Simulation summary

α-cristobalite SiO2(101) with 4.9 single silanols per nm², reaction O-SnMe(NMe2)2* + NH3 → O-SnMe(NH2)(NMe2)* + HNMe2 (co-reactant's ligand exchange; following O-H* + SnMe(NMe2)3 → O-SnMe(NMe2)2* + HNMe2; the grafted Sn is bonded to one O of the surface), 1.63 nm² cell | r2SCAN+rVV10 | TS bond length of the new Sn-N bond: 2.24 Å | TS bond length of the new H-O bond: 1.87 Å | TS bond length of the new H-N bond: 1.46 Å | TS bond length of the scissile N-H bond: 1.04 Å | TS bond length of the scissile O-H bond: 1.10 Å | TS bond length of the scissile Sn-N bond: 2.16 Å